actinium iodide (P2<sub>1</sub>/m) (temperature: 300) was studied in PET-OMat, anharmonic (SCPH), on a structure that the potential relaxed and DFT didn't, where its minimum static SCPH frequency in the supercell at 300 K with a machine-learning interatomic potential equals 4 1/cm, its SCPH static frequency of the lowest cell-doubling phonon at 300 K with an MLIP equals 4 1/cm, its lowest static optical phonon frequency at Γ, if that mode is polar (SCPH, ML potential, 300 K) equals 8 1/cm, its anharmonicity measure σ including zero-point motion at 300 K from SCPH with a machine-learned potential equals 0.32, its vibrational free energy at 300 K from SCPH with a machine-learned potential equals -90.5 meV per atom and its degree of anharmonicity σ at 300 K from SCPH with a machine-learning interatomic potential, neglecting zero-point vibrations equals 0.31.